First-principles data

rutile titanium(IV) oxide, Au substituting for Ti, net spin 1 μB at charge -2 and 0 μB at charge -3, in a metastable form at charge -2
functional: HSE
remark: depends on the cell's size; a lower state was found; such barriers missed their lab check, and real ones can be far lower
classical capture barrier from the configuration-coordinate curves (electron capture at charge -2): 0.02 eV
Marcus capture barrier (electron capture at charge -2): 0.01 eV

zinc monoxide (ZnO), Cr substituting for Zn, charge +1, 3 unpaired electrons
functional: r²SCAN
displacement of Cr from the lattice site: 0.11 Å